DFT results

At the DFT-PBEsol level, Cd7Si [P4/mmm] (-0.5% uniaxial strain along [001]) shows a density of states within about 0.2 eV of the Fermi level of 0.348 states/eV per atom and a uniaxial stress, positive in tension of -0.354 GPa. At the DFT-r2SCAN level, CNTa2 [P3m1] shows a density of states within about 0.2 eV of the Fermi level of 0.531 states/eV per atom. At the optB88-vdW level, Si5C3Ge2 [P3m1] shows a density of states within about 0.2 eV of the Fermi level of 0.220 states/eV per atom. At the DFT-PBEsol level, TaW2 [I4/mmm] shows a density of states within about 0.2 eV of the Fermi level of 0.379 states/eV per atom, a mean Fermi velocity of 8.240 10⁵ m/s, a Drude plasma energy (mean over directions) of 6.877 eV, a Drude plasma energy (in the basal plane) of 7.067 eV, a Drude plasma energy (along c) of 6.479 eV and a resistivity times mean free path, ρλ (mean over directions) of 9.671 10⁻¹⁶ Ω m². According to AM05, rock-salt InN [Fm-3m] has a density of states within about 0.2 eV of the Fermi level of 0.050 states/eV per atom and an energy relative to the wurtzite structure of 139.6 meV/atom. According to optB86b-vdW, NbScSe4 [P-6m2] (+2.4% biaxial strain in the (0001) plane, other dimensions held) has a density of states within about 0.2 eV of the Fermi level of 1.148 states/eV per atom. At the DFT-PBEsol level, Al6Ni [R-3m] (-3.6% biaxial strain in the (0001) plane, other dimensions held) shows a density of states within about 0.2 eV of the Fermi level of 0.372 states/eV per atom, an energy relative to the unstrained cell of 30.96 meV/atom and a mean in-plane stress, positive in tension of -10.05 GPa. At the DFT-r2SCAN level, GaO3Ti [R3c] shows a density of states within about 0.2 eV of the Fermi level of 0.531 states/eV per atom, a spin polarisation near the Fermi level of 99.99 % and a largest spin moment on one atom of 0.687 μB. According to DFT-PBE, HfTiN2 [P4/mmm] (on the lattice of HfZrN2) has a density of states within about 0.2 eV of the Fermi level of 0.472 states/eV per atom and a mean Fermi velocity of 6.554 10⁵ m/s. According to WC, Cu2LaSi2 [I4/mmm] has a density of states within about 0.2 eV of the Fermi level of 0.282 states/eV per atom. According to DFT-PBE, FeNiO3 [R-3] has a density of states within about 0.2 eV of the Fermi level of 0.619 states/eV per atom and a largest spin moment on one atom of 1.319 μB. At the DFT-PBEsol level, Ru3Si2Y [P6/mmm] shows a density of states within about 0.2 eV of the Fermi level of 0.913 states/eV per atom. At the DFT-PBEsol level, LaScSi [I4/mmm] (on the lattice of LaScGe) shows a density of states within about 0.2 eV of the Fermi level of 1.261 states/eV per atom. According to DFT-PBE, ordered Zr0.5Ti0.5Se2 [I-4m2] (+3% uniaxial strain along [100], other dimensions held) (remark: doubtful) has a density of states within about 0.2 eV of the Fermi level of 0.205 states/eV per atom. According to DFT-PBEsol, CCrNbSi [R3m] has a density of states within about 0.2 eV of the Fermi level of 0.910 states/eV per atom, a mean Fermi velocity of 2.634 10⁵ m/s, a spin polarisation near the Fermi level of -11.98 % and a largest spin moment on one atom of 0.350 μB. According to DFT-PBE, HfN2W [P-6m2] (+2% biaxial strain in the (10-10) plane) has a density of states within about 0.2 eV of the Fermi level of 0.141 states/eV per atom.